Simulation summary

LAK on r²SCAN geometries predicts that an In atom (neighbours O at 2.09, 2.11, 2.14, 2.14 and 2.29 Å; nearest metal Ga at 3.08 Å; 3.02 Å from the defect) at an O vacancy (charge +1; the missing O was bonded to 1 Ga and 2 Zn; nearest metals Ga at 1.8 Å, Zn at 2.6 Å, Zn at 2.8 Å, In at 3.0 Å and Ga at 3.7 Å) in low-density non-crystalline InGaZnO4 (mass density 4.75 g/cm³) (remark: a learned potential made the glass; this form is never the stable one in HSE06) has a s-like net spin within the atom's PAW radius of -0.001 electrons, an atomic p spin population (PAW sphere) of -0.003 electrons and a d contribution to the atomic spin moment inside the PAW sphere of 0.001 electrons.